Calculated properties

formula & symmetry & method & volume per atom [Å^3/atom] \\
\hline
La₄O₃N₂ & #63 & DFT-PBE & 17.9 \\